First-principles data

At the r²SCAN level, triclinic La4LuO12Sc3 (P-1, triclinic) ([010], [100] shear strain component = +1.5%) shows a direction-averaged hole mass m_h (harmonic mean) of 1.162 m_e, a strain energy per atom of 0.778 meV/atom and a σ_shear of 1.217 GPa.